DFT results

Calculations on hexagonal RhB with r2SCAN yield a ρa(300 K) of 8.7 μΩ-cm and a ρc(300 K) of 5.8 μΩ-cm.